Simulation summary

With r²SCAN, we obtain for monoclinic lanthanum aluminum germanide La3Al4Ge2 (C2/m) an average QTAIM atomic volume of La of 24.6 Å^3, an average QTAIM atomic volume of Al of 17.1 Å^3 and an average QTAIM atomic volume of Ge of 33.1 Å^3.
Calculations on orthorhombic zirconium cobalt carbide Zr3CoC (Cmcm) with r²SCAN yield a heat of formation of -0.5 eV per atom.